First-principles data

Formula & Space group & Case & Theory & Result \\
\hline
ordered ScSe$_{0.2}$S$_{0.8}$ & R-3m, #166 & bromine substitutional on selenium, site fraction 1/4 & r²SCAN & lattice constant a 3.716 Å; lattice constant c 45.96 Å; mean distance from the doped site to its 6 nearest neighbours 2.947 Å; change in volume per atom 0.704 % \\
FeRhPdZn & F-43m, #216 & - & r²SCAN & lattice constant a 6.011 Å \\